Calculated properties

Task: estimate the HISS result for a Ga dangling bond (backed by three N) with Mg in place of the Ga near the interface of Al2SiO5 on GaN(0001) (0.8 Å into the GaN from interface 1, the Ga face, (0001), of GaN against Al2SiO5) (remark: one site in one model; a hybrid's energy for a metal is a doubtful reference; not checked against measurements).
Answer: passivation reaction energy (negative if exothermic) exchanging atoms with hcp Mg and α-Ga (Fermi level at mid-gap of GaN) -0.85 eV